{"compound": "Cu(100) (clean surface)", "system": "ordered monolayer of the phosphonic acid C10H6F17O3P (R-PO(OH)2 → RPO3H* + ½ H2, R = 1H,1H,2H,2H-perfluorodecyl), 2.25 molecules per nm², 1 per cell", "method": "rev-vdW-DF2", "remark": "this kind of calculation missed its lab check; such changes were mostly too negative", "work-function modification Δϕ due to the coating [eV]": -0.57}